Simulation summary

Crystal; Space group; System; Theory; Result
CoAl3; P63/mmc; (0001) surface, 3.7 Å film; r²SCAN; "average DOS within approximately ±0.2 eV of the Fermi level 0.685 states/eV per atom; DOS spin polarization near E_F 72.67 %; max. atomic spin moment m_s 0.603 μ_B"
PbHg3Se4; I-42m; -; r²SCAN; "harmonic average of the effective mass of holes over crystal directions 0.913 m_0; highest phonon frequency at q = 0 for the cell used in the calculation 162.0 cm^-1"
PdAg5; Cmmm; (100) surface, 6.1 Å film; vdW-DF2; average DOS within approximately ±0.2 eV of the Fermi level 0.311 states/eV per atom
CaPdCuZn; R3m; -; SOGGA; average DOS within approximately ±0.4 eV of the Fermi level 0.421 states/eV per atom